{"compound": "titanium-doped ZrO₂ in the polar Pca2_1 phase, Ti on 6.25% of cation sites", "system": "(111) film at +1% biaxial strain, one quasi-random Zr30Ti2O64 cell, lowest unconstrained path found for polarization reversal in 32 formula units", "method": "HSE06 on r2SCAN+rVV10 geometries", "remark": "not checked against measurements", "activation barrier for ferroelectric switching [meV per formula unit]": 21.6}
{"compound": "w-Al₀.₇₅Sc₀.₂₅N:In with In at 2.08% of cation sites", "system": "stress-free, one quasi-random Al35Sc12InN48 cell, lowest unconstrained path found for polarization reversal in 48 formula units", "method": "r2SCAN+rVV10", "remark": "not checked against measurements", "activation barrier for ferroelectric switching [meV per formula unit]": 78.2}
{"compound": "yttrium- and germanium-doped Pca2_1 Hf₀.₅Zr₀.₅O₂ with the two dopants on 6.25% and 3.12% of the cation sites respectively and 1.56% of the O sites vacant for charge compensation", "system": "stress-free, one quasi-random Zr15Hf14Y2GeO63 cell, lowest unconstrained path found for polarization reversal in 32 formula units", "method": "LDA", "remark": "not checked against measurements", "activation barrier for ferroelectric switching [meV per formula unit]": 31.5}
{"compound": "Hf₀.₅Zr₀.₅O₂:Bi (Pca2₁, 12.5% cation-site substitution, 3.12% of O sites vacant for charge balance)", "system": "stress-free, one quasi-random Hf14Zr14Bi4O62 cell, uniform polarization reversal with the polar and spacer layers swapping roles", "method": "LDA", "remark": "not checked against measurements", "activation barrier for ferroelectric switching [meV per formula unit]": 27.8, "energy difference between the reversed and initial states at fixed dopant positions [meV per formula unit]": 19.8, "ferroelectric polarization P_s along c, half of the total reversal 2P_s [μC/cm2]": 43.2}
{"compound": "orthorhombic Pca2_1 HfO₂ doped with Sn on 6.25% of the cation sites, with uncompensated vacancies on 1.56% of the O sites", "system": "stress-free, one quasi-random Hf30Sn2O63 cell, uniform polarization reversal through the tetragonal structure", "method": "HSE06 on r2SCAN+rVV10 geometries", "remark": "not checked against measurements; the tetragonal structure is distorted", "activation barrier for ferroelectric switching [meV per formula unit]": 65.0}
{"compound": "HfO₂:Mg (Pca2₁, 3.12% cation-site substitution, 1.56% of O sites vacant for charge balance)", "system": "(111) film at +3% biaxial strain, one quasi-random Hf31MgO63 cell, uniform polarization reversal with the polar and spacer layers swapping roles", "method": "GGA-PBEsol", "remark": "not checked against measurements; another path to the same state is lower", "activation barrier for ferroelectric switching [meV per formula unit]": 45.7}
{"compound": "HfO₂:Ba (Pca2₁, 3.12% cation-site substitution, 1.56% of O sites vacant for charge balance)", "system": "(111) film at 0% biaxial strain, one quasi-random Hf31BaO63 cell, lowest unconstrained path found for polarization reversal in 32 formula units", "method": "r²SCAN", "remark": "not checked against measurements", "activation barrier for ferroelectric switching [meV per formula unit]": 50.5}
{"compound": "wurtzite GaN with Yb on 33.3% of the cation sites", "system": "stress-free, one quasi-random Ga32Yb16N48 cell, uniform polarization reversal through the layered hexagonal structure", "method": "GGA-PBEsol", "remark": "not checked against measurements", "activation barrier for ferroelectric switching [meV per formula unit]": 218.8, "energy difference between the reversed and initial states at fixed dopant positions [meV per formula unit]": 1.3, "ferroelectric polarization P_s along c, half of the total reversal 2P_s [μC/cm2]": 109.7}
{"compound": "polar orthorhombic (Pca21) HfO₂", "system": "(001) film at -2% biaxial strain, lowest unconstrained path found for polarization reversal in 32 formula units", "method": "r²SCAN", "remark": "not checked against measurements", "activation barrier for ferroelectric switching [meV per formula unit]": 34.0}
{"compound": "Hf₀.₅Zr₀.₅O₂:La (Pca2₁, 6.25% cation-site substitution, 1.56% of O sites vacant for charge balance)", "system": "stress-free, one quasi-random Hf15Zr15La2O63 cell, uniform polarization reversal through the tetragonal structure", "method": "GGA-PBEsol", "remark": "not checked against measurements; the tetragonal structure is distorted", "activation barrier for ferroelectric switching [meV per formula unit]": 52.1, "energy difference between the reversed and initial states at fixed dopant positions [meV per formula unit]": 39.0, "ferroelectric polarization P_s along c, half of the total reversal 2P_s [μC/cm2]": 47.7}
{"compound": "wurtzite Al0.75Sc0.25N with Ge on 6.25% of the cation sites and compensating vacancies on 2.08% of the cation sites", "system": "stress-free, one quasi-random Al32Sc12Ge3N48 cell, uniform polarization reversal through the layered hexagonal structure", "method": "r²SCAN", "remark": "not checked against measurements", "activation barrier for ferroelectric switching [meV per formula unit]": 148.7, "energy difference between the reversed and initial states at fixed dopant positions [meV per formula unit]": 5.0, "ferroelectric polarization P_s along c, half of the total reversal 2P_s [μC/cm2]": 116.4}
{"compound": "polar orthorhombic (Pca21) HfO2 with Ti on 6.25% of the cation sites", "system": "(001) film at -1% biaxial strain, one quasi-random Hf30Ti2O64 cell, uniform polarization reversal through the tetragonal structure", "method": "r²SCAN", "remark": "not checked against measurements", "activation barrier for ferroelectric switching [meV per formula unit]": 87.4, "energy difference between the reversed and initial states at fixed dopant positions [meV per formula unit]": 2.1, "ferroelectric polarization P_s along c, half of the total reversal 2P_s [μC/cm2]": 55.6}
{"compound": "wz-GaN with Sc on 50% of all cation sites, added plane by plane to adjacent (0001) layers", "system": "stress-free, Ga24Sc24N48 cell, uniform polarization reversal through the layered hexagonal structure", "method": "HSE06 on r2SCAN+rVV10 geometries", "remark": "not checked against measurements", "activation barrier for ferroelectric switching [meV per formula unit]": 111.9}
{"compound": "silicon-doped HfO₂ in the polar Pca2_1 phase, Si on 6.25% of cation sites", "system": "(001) film at -1% biaxial strain, one quasi-random Hf30Si2O64 cell, uniform polarization reversal with the polar and spacer layers swapping roles", "method": "LDA", "remark": "not checked against measurements", "activation barrier for ferroelectric switching [meV per formula unit]": 45.9, "energy difference between the reversed and initial states at fixed dopant positions [meV per formula unit]": 0.7, "ferroelectric polarization P_s along c, half of the total reversal 2P_s [μC/cm2]": 48.9}
{"compound": "yttrium- and scandium-doped Pca2_1 ZrO₂ with the two dopants on 3.12% and 3.12% of the cation sites respectively and 1.56% of the O sites vacant for charge compensation", "system": "stress-free, one quasi-random Zr30YScO63 cell, uniform polarization reversal with oxygen crossing the cation planes, through Pbcm", "method": "r2SCAN+rVV10", "remark": "not checked against measurements", "activation barrier for ferroelectric switching [meV per formula unit]": 133.0, "energy difference between the reversed and initial states at fixed dopant positions [meV per formula unit]": 2.3, "ferroelectric polarization P_s along c, half of the total reversal 2P_s [μC/cm2]": 66.3}
{"compound": "GaN (wurtzite), Zn content 8.33% and Nb content 4.17% of cation sites", "system": "stress-free, one quasi-random Ga42Zn4Nb2N48 cell, lowest unconstrained path found for polarization reversal in 48 formula units", "method": "r2SCAN+rVV10", "remark": "not checked against measurements", "activation barrier for ferroelectric switching [meV per formula unit]": 114.1}
{"compound": "indium-doped wurtzite AlN (16.7% of cation sites) with dopants only in alternate basal planes", "system": "stress-free, Al40In8N48 cell, lowest unconstrained path found for polarization reversal in 48 formula units", "method": "GGA-PBEsol", "remark": "not checked against measurements", "activation barrier for ferroelectric switching [meV per formula unit]": 93.4}
{"compound": "polar orthorhombic (Pca21) HfO₂ with Y on 6.25% of the cation sites and Ta on 6.25% of the cation sites", "system": "stress-free, one quasi-random Hf28Y2Ta2O64 cell, uniform polarization reversal with the polar and spacer layers swapping roles", "method": "HSE06 on r2SCAN+rVV10 geometries", "remark": "not checked against measurements; may be too low, as this method's own top may lie elsewhere; another path to the same state is lower", "activation barrier for ferroelectric switching [meV per formula unit]": 36.7}
{"compound": "w-GaN:Sc with Sc at 33.3% of cation sites", "system": "(0001) film at -1% biaxial strain, one quasi-random Ga32Sc16N48 cell, lowest unconstrained path found for polarization reversal in 48 formula units", "method": "LDA", "remark": "not checked against measurements", "activation barrier for ferroelectric switching [meV per formula unit]": 89.5}
{"compound": "polar orthorhombic (Pca21) ZrO2 with Mg on 3.12% of the cation sites and compensating vacancies on 1.56% of the O sites", "system": "(111) film at +3% biaxial strain, one quasi-random Zr31MgO63 cell, uniform polarization reversal with oxygen crossing the cation planes, through Pbcm", "method": "LDA", "remark": "not checked against measurements; the polar phase is strongly distorted", "activation barrier for ferroelectric switching [meV per formula unit]": 153.5, "energy difference between the reversed and initial states at fixed dopant positions [meV per formula unit]": 0.7, "ferroelectric polarization P_s along c, half of the total reversal 2P_s [μC/cm2]": 77.1}
{"compound": "wurtzite ZnO with Mg on 66.7% of the cation sites", "system": "(0001) film at +2% biaxial strain, one quasi-random Mg32Zn16O48 cell, uniform polarization reversal through the layered hexagonal structure", "method": "r²SCAN", "remark": "not checked against measurements", "activation barrier for ferroelectric switching [meV per formula unit]": 40.1, "energy difference between the reversed and initial states at fixed dopant positions [meV per formula unit]": -0.2}
{"compound": "cerium-doped HfO₂ in the polar Pca2_1 phase, Ce on 6.25% of cation sites", "system": "(001) film at 0% biaxial strain, one quasi-random Hf30Ce2O64 cell, lowest unconstrained path found for polarization reversal in 32 formula units", "method": "r2SCAN+rVV10", "remark": "not checked against measurements", "activation barrier for ferroelectric switching [meV per formula unit]": 39.2}
{"compound": "Hf₀.₅Zr₀.₅O₂:Dy (Pca2₁, 12.5% cation-site substitution, 3.12% of O sites vacant for charge balance)", "system": "stress-free, one quasi-random Hf14Zr14Dy4O62 cell, lowest unconstrained path found for polarization reversal in 32 formula units", "method": "HSE06 on r2SCAN+rVV10 geometries", "remark": "not checked against measurements", "activation barrier for ferroelectric switching [meV per formula unit]": 72.6}
{"compound": "polar orthorhombic (Pca21) ZrO2 with Sr on 3.12% of the cation sites and compensating vacancies on 1.56% of the O sites", "system": "(111) film at +2% biaxial strain, one quasi-random Zr31SrO63 cell, uniform polarization reversal with oxygen crossing the cation planes, through Pbcm", "method": "GGA-PBEsol", "remark": "not checked against measurements", "activation barrier for ferroelectric switching [meV per formula unit]": 139.8, "energy difference between the reversed and initial states at fixed dopant positions [meV per formula unit]": -0.7, "ferroelectric polarization P_s along c, half of the total reversal 2P_s [μC/cm2]": 68.6}